Simulation summary

strontium lanthanum silver silicide SrLaAgSi3 in Fmmm by r2SCAN → (ρλ)_max (worst transport axis) 42.8 ×10⁻¹⁶ Ω m²